With G₀W₀@r²SCAN (with r²SCAN's spin-orbit coupling added), we obtain for BaRh2Si9 in C2/c, #15 a theoretical lowest direct G₀W₀ quasiparticle gap including SOC of 0.53 eV and a theoretical difference between the direct and fundamental band gaps (G0W0+SOC) of 0.17 eV.
Calculations on the (211) surface plane of La3Al in Pm-3m, #221 with r2SCAN yield an E_vac − EF of 2.84 eV.
With RPBE, we obtain for the (111) surface plane of Gd2RuCd in Fm-3m, #225 (slab: large) a RPBE ΔE_ads(*H) of -0.71 eV, a DFT-RPBE CO adsorption energy of -2.411 eV and a H adsorption energy minus CO adsorption energy (RPBE) of 1.70 eV.
Calculations on Ag2CdSiTe3S in Cm with r2SCAN yield a shear modulus G of 15 GPa and an elastic modulus of 40 GPa.
With r²SCAN+rVV10, we obtain for 1T-chromium ditelluride a volume of 26.1 Å^3/atom.
Calculations on HfZr2Se6 in P-3m1 with the study of doping limits (r²SCAN+rVV10, against HSE06's band edges) yield an EC − EF at the n-type doping limit of -1.69 eV.
With r²SCAN+rVV10, we obtain for Lu4GaS3 in I4/mmm, #139 a theoretical E_gap of 0.00 eV.
With r²SCAN+U, we obtain for BaMo(PO4)2 in P-1, #2 a bulk modulus B0 of 66 GPa.
With r2SCAN, we obtain for the (110) surface plane of Sc3Ge2 in P4/mbm, #127 an E_vac − EF of 3.92 eV.
Calculations on interstitial Ag in ilmenite-type ZnTiO3 in R-3 with the study of a defect (r²SCAN, against HSE06's band edges) yield a defect formation energy (DFE) with EF at the center of the band gap, under defect-favoring growth conditions of 3.96 eV and a midgap interstitial formation energy E_form relative to the elemental phase of 3.96 eV.
Calculations on a neutral N vacancy (V_N) in Sc3AuN in Imma, #74 with r2SCAN yield a vacancy-induced change in total magnetic moment of 0.00 μB.
With r²SCAN+rVV10, we obtain for Pd4GeSb in Pnma a formation energy of -0.48 eV/atom.
Calculations on the (131) surface plane of Na3LiHf2S6 in C2/m, #12 with r2SCAN yield a valence band maximum below the vacuum level of 5.78 eV.
Calculations on a dilute solid solution of rhodium in A15 chromium metal with r2SCAN yield a volume change per Rh atom substituting for Cr of 2.6 Å³.
With r2SCAN, we obtain for an interstitial F atom (F_i) in ordered TiGe0.25Si1.75 in I212121, #24 a binding energy (BE) of one additional F atom of 0.61 eV, a ΔV_rel(F_i) of 14.8 Å³ and a net cell magnetic moment change ΔM for one added F atom of 0.00 μB.
With the study of doping limits (r²SCAN+rVV10, against HSE06's band edges), we obtain for zinc-blende gallium antimonide in F-43m, #216 a p-type pinning level E_pin − E_VBM of -0.85 eV, an EC − EF at the n-type doping limit of -0.12 eV and a doping limit (lesser of n-type and p-type) of -0.85 eV.
Calculations on Co3SnSi2 in P1, #1 with r2SCAN yield a magnetization M of 0.02 μB per atom.
Calculations on Nb5Ga4 in P63/mcm with r2SCAN yield a shear modulus G of 100 GPa and an elastic modulus of 252 GPa.
Calculations on the (103) surface plane of ThNi2Si2 in I4/mmm, #139 (NSP calculation) with r2SCAN yield an E_vac − EF of 3.93 eV.
With r2SCAN, we obtain for In4S5 in C2/m, #12 a density ρ of 4.70 g cm⁻³, an energy relative to competing phases of 42 meV per atom and an energy of cohesion of 3.41 eV/atom.
Calculations on Ba6ZrO8 in Fm-3m with evGW0 yield a theoretical E_gap of 4.60 eV.
Calculations on the (1-11) surface of Lu7Bi8AlO32 in C2 with r2SCAN (remark: may be polar) yield a surface energy σ of 1.18 J m⁻².
Calculations on CdInSbTe in R3m with r²SCAN+rVV10 yield a shear modulus G of 18 GPa and an elastic modulus of 47 GPa.
Calculations on TlAsSe3 in P21, #4 with r²SCAN+rVV10 yield a density ρ of 5.91 g cm⁻³, an energy relative to competing phases of 25 meV per atom and an energy of cohesion of 2.91 eV/atom.